Computed values

formula & space group & functional & E$_f$ [eV atom⁻¹] \\
\hline
monoclinic Na$_3$HBrCl & P2$_1$/m & r2SCAN+rVV10 & -1.3 \\
Fr4BrCl3 & Cmmm & r2SCAN+rVV10 & -2.1 \\
monoclinic Fr$_5$ReO$_6$ & C2/m & DFT-r2SCAN & -1.7 \\
TlGeF5 & C2/c & DFT-r2SCAN & -2.5 \\
ZnZrTe2 & Amm2 & DFT-r2SCAN & -0.7 \\
orthorhombic Cu$_2$MnO$_4$ & Fdd2 & r2SCAN+U & -1.0 \\
monoclinic PuGeOSe$_2$ & P2$_1$/m & DFT-r2SCAN & -1.7 \\
Y6CoRh5 & Cmmm & DFT-r2SCAN & -0.7 \\